Formula & Case & Theory & Remark & Result \\
\hline
methylated amorphous SiO2 (a model of SiOCH), with 2.8 Si-CH3 and 1.4 OH per nm² & reaction C10H23Si* + H2 → C10H24Si + H* at a full inhibitor layer of (dimethylamino)dimethyl(octyl)silane (bound by SiMe2(nOct)(NMe2) + H* → SiC10H23* + C2H7N; 0.7 per nm²), 1.45 nm² cell & optB88-vdW//r2SCAN+rVV10 & r2SCAN+rVV10 missed its lab check on layers' densities and losses; one patch of a glass that a learned potential made; the slab may have a lower form & reaction energy (from the separated reactants to the adsorbed products) 0.83 eV; reaction energy (from the separated reactants to the separated products) 2.02 eV; desorption energy of the gaseous product 1.19 eV \\
Al$_{2}$O$_{3}$ (amorphous, bare surface) & tricarbonyl(trimethylenemethane)ruthenium adsorbed on a full inhibitor layer of (dimethylamino)trimethylsilane (bound by SiMe3(NMe2) → SiC4H12N* + CH3*; 0.9 per nm²), slab cell with a surface area of 1.11 nm² & ωB97M-V//r2SCAN+rVV10 & not checked against measurements; one patch of a glass that a learned potential made & molecular adsorption energy (negative if bound) -0.96 eV \\
Mo (110), bare & Si(NCO)4 adsorbed on a full inhibitor layer of aniline (bound by aniline → C6H6N* + ½ H2; 2.6 per nm²), slab cell with a surface area of 1.54 nm² & r2SCAN+rVV10 & not checked against measurements & molecular adsorption energy (negative if bound) -0.79 eV \\
Ru (10$\bar{1}$0), bare & reaction MoCl5 → MoCl4* + Cl* at a full inhibitor layer of (dimethylamino)trimethylsilane (bound by SiMe3(NMe2) → SiC5H14N* + ½ H2; 2.2 per nm²), in-plane cell area 0.92 nm², pressure of the gas 10 Pa & transition-state theory on optB88-vdW//r2SCAN+rVV10 & not checked against measurements; its electronic state is in doubt; r2SCAN+rVV10's magnetism here may be an artefact; the product can fall back, so it assumes a further step that takes 1 s; with estimated vibrations & log10 of the net rate per site in s⁻¹, ignoring competing reactions (250 °C) -3.9; log10 of the net rate per site in s⁻¹, ignoring competing reactions (400 °C) -2.9; log10 of the net rate per site in s⁻¹, ignoring competing reactions (550 °C) -2.3 \\
Cu (111), bare & reaction Ru(EtCp)2 → C14H17Ru* + H* (by C-H scission; Ru(EtCp)2 = bis(ethylcyclopentadienyl)ruthenium) at a full inhibitor layer of butyltrihydroxysilane (bound by Si(nBu)(OH)3 → SiC4H11O3* + ½ H2; 5.4 per nm²), in-plane cell area 1.48 nm², pressure of the gas 10 Pa & transition-state theory on r2SCAN+rVV10 & not checked against measurements; a surface atom is drawn up, over an unknown barrier; from a constrained structure, not a true saddle; the reference layer relaxed to a lower form; with estimated vibrations & Arrhenius activation energy of the reaction from the adsorbed state (250 °C) 3.87 eV; log10 of the prefactor of the reaction from the adsorbed state in s⁻¹ (250 °C) 13.9; log10 of the rate constant of the reaction from the adsorbed state in s⁻¹ (250 °C) -23.4; log10 of the reaction probability per collision (250 °C) -37.6 \\
(111) face of TiN with a complete fluorine adlayer in the bulk-continuation nitrogen sites & reaction F* + MoO2Cl2 → MoO2FCl2* (bound by one of its O in the place of that F), slab cell with a surface area of 0.93 nm² & r2SCAN+rVV10 & not checked against measurements; other bonds change too & reaction energy (from the separated reactants to the adsorbed products) -1.55 eV \\
OH-terminated monoclinic HfO$_{2}$($\bar{1}$11) (2.3 terminal and 2.3 bridging OH nm⁻²) & reaction O-H* + Ru(dmbd)(CO)3 → O-Ru(CO)3(dmbd·H)* (Ru(dmbd)(CO)3 = tricarbonyl(2,3-dimethylbutadiene)ruthenium), slab cell with a surface area of 1.31 nm² & optB88-vdW//r2SCAN+rVV10 & not checked against measurements & reaction energy (from the separated reactants to the adsorbed products, with the surface annealed) -0.56 eV \\
W (110), bare & reaction [C4H9S]* + Hf(MeCp)2Me2 → Me* + [C4H9S]Hf(MeCp)2Me (Hf(MeCp)2Me2 = dimethylbis(methylcyclopentadienyl)hafnium) at a full inhibitor layer of butanethiol (bound by BuSH → C4H9S* + ½ H2; 6.1 per nm²), in-plane cell area 1.48 nm², pressure of the gas 10 Pa & transition-state theory on rev-vdW-DF2//r2SCAN+rVV10 & not checked against measurements; a structure isn't fully relaxed; an inhibitor lifts off the surface, over an unknown barrier; from a constrained structure, not a true saddle; the final products' energy is unknown; with estimated vibrations & log10 of the net rate per site in s⁻¹, ignoring competing reactions (150 °C) -56.5; log10 of the net rate per site in s⁻¹, ignoring competing reactions (250 °C) -46.4; log10 of the net rate per site in s⁻¹, ignoring competing reactions (350 °C) -39.4 \\
amorphous WO$_{3}$ with 4.1 OH/nm² (model of the native oxide on W) & reaction C5H13O3Si* + H* → C5H14O3Si at a full inhibitor layer of trimethoxy(propyl)silane (bound by Si(nPr)(OMe)3 + H* → SiC5H13O2* + CH4O; 2.0 per nm²), slab cell with a surface area of 1.46 nm² & transition-state theory on ωB97M-V//r2SCAN+rVV10 & r2SCAN+rVV10 missed its lab check on layers' densities and losses; one patch of a glass that a learned potential made; other bonds change too; the reference surface relaxed to a lower form & Arrhenius activation energy of desorption of the gaseous product (250 °C) 1.82 eV; log10 of the rate constant of desorption of the gaseous product in s⁻¹ (250 °C) 2.9 \\
bare Ta(110) & reaction HfCl4 → HfCl3* + Cl* at a full inhibitor layer of aniline (bound by aniline → C6H6N* + ½ H2; 2.4 per nm²), less one molecule per cell,, 1.23 nm² cell & optB88-vdW//r2SCAN+rVV10 & not checked against measurements & transition-state energy (relative to the separated reactants) -2.48 eV; activation barrier (from the adsorbed state) 0.55 eV; shift of the transition-state energy by the inhibitor (inhibited less uninhibited surface, each at its best site) 0.28 eV; reaction energy (from the separated reactants to the adsorbed products) -2.47 eV \\
bare TaN(100) (cubic, distorted) & reaction MoCl5 → MoCl4* + Cl* at a full inhibitor layer of pyridine (bound by pyridine → C5H4N* + ½ H2; 5.2 per nm²), slab cell with a surface area of 1.54 nm² & optB88-vdW//r2SCAN+rVV10 & not checked against measurements; from a constrained structure, not a true saddle; its electronic state is in doubt; the ideal slab's distortion is peculiar to this cell; the reference layer relaxed to a lower form & transition-state energy (relative to the separated reactants) -1.15 eV; shift of the transition-state energy by the inhibitor (inhibited less uninhibited surface, each at its best site) 5.59 eV \\
hydrogen-terminated silicon (110) surface with one H atom on each topmost Si & reaction RuCp2 → Ru(C5H5)* + C5H5* (opening one of the surface's Si-Si bonds; RuCp2 = bis(cyclopentadienyl)ruthenium), slab cell with a surface area of 1.25 nm² & r2SCAN+rVV10 & this method missed its lab check on barriers; from a constrained structure, not a true saddle & activation barrier (from the adsorbed state) 3.36 eV; transition-state energy (relative to the separated reactants) 2.94 eV \\